{"formula": "trigonal FeCo9Pd2", "sg": "P3m1", "xc": "PET-OMat-S (machine-learned potential)", "remark": "without LO-TO splitting", "top optical phonon [cm⁻¹]": 275}
{"formula": "tetragonal CaMnIrGe2", "sg": "I-4m2", "xc": "BLYP", "net moment [μB per atom]": 0.51}
{"formula": "trigonal ordered SnS1.5Se0.5", "sg": "P3m1", "case": "+3% biaxial strain in the (0001) plane", "xc": "rev-vdW-DF2", "volume [Å³ per atom]": 24.6}
{"formula": "RbKHgTe", "sg": "F-43m", "xc": "LDA", "lowest optical phonon at the zone centre (negative if imaginary) [cm⁻¹]": 39.34}
{"formula": "rhombohedral NiNa2Mn2O6", "sg": "R3", "case": "on the lattice of NiAg2Mn2O6", "xc": "PBEsol", "mean distance to the nearest neighbour [Å]": 2.018, "mean distance from the Na site to its 11 nearest neighbours [Å]": 2.656}
{"formula": "triclinic C14H12Cl6Si2", "sg": "P-1", "case": "+1.5% biaxial strain in the (001) plane", "xc": "rVV10", "energy relative to the unstrained cell [meV/atom]": 0.119, "mean in-plane stress, positive in tension [GPa]": 0.276}
{"formula": "tetragonal Li2BaSnO4", "sg": "I-42m", "xc": "PBEsol", "remark": "doubtful", "hole mass (harmonic mean over directions) [m_e]": 1.402}
{"formula": "tetragonal SnHg2ZnTe4", "sg": "P-4m2", "xc": "PBEsol", "remark": "without LO-TO splitting", "top optical phonon [cm⁻¹]": 170}